DFT results

Sc2InS (space group P63/mmc) by r2SCAN -> product of λ and the phonons' mean square energy in r2SCAN, with any correction for spin-orbit coupling 147 meV², logarithmic mean energy of the phonons that couple in r2SCAN, with any correction for spin-orbit coupling 14.0 meV